Calculated properties

PBEsol at r2SCAN's lattice gives the N-Cl pair (N(O)–Cl(O)) in cuprite red copper oxide (charge state 0, Cs symmetry) (remark: the structure may be metastable in r2SCAN) a mean N–Cu distance (defect N to 4 Cu neighbours) of 1.845 Å.